Calculated properties

| crystal | space group | case | theory | mean atomic volume [Å³/atom] |
|---|---|---|---|---|
| La₂Ir₃NiAs₂P₂ | P2 | 2 + 2 superlattice | MACE-MPA-0 (machine-learned potential) | 18.0 |